DFT results

Σ9 (114)[1-10] symmetric tilt grain boundary in bcc W, elongated normal to the grain boundary at 0 K with transverse dimensions constrained, 34-site bicrystal of least width 4.5 Å, boundaries separated by 13 Å, 450 eV plane-wave cutoff, strain based on the clean bicrystal's length, positive values tensile / RPBE / normal stress at 0% strain -0.3 GPa / normal stress at 3% strain 10.6 GPa / normal stress at 6% strain 19.4 GPa / normal stress at 9% strain 26.2 GPa / normal stress at 12% strain 30.5 GPa / normal stress at 13.5% strain 31.2 GPa